Simulation summary

Cs<sub>2</sub>F<sub>4</sub>O<sub>2</sub>Ru [#12] by r2SCAN with spin–orbit coupling => spin-orbit-induced spin splitting in the valence band 0.00 meV, spin-splitting parameter α of the valence band 0.00 eV Å, conduction band spin-splitting energy 0.00 meV, spin-splitting strength α in the conduction band 0.00 eV Å
Ge<sub>2</sub>Ti<sub>2</sub>W [#127] by r2SCAN meta-GGA => nearest-neighbour Ge–Ge distance 2.49 Å, distance between the nearest titanium and germanium atoms 2.55 Å, distance between the nearest tungsten and germanium atoms 2.59 Å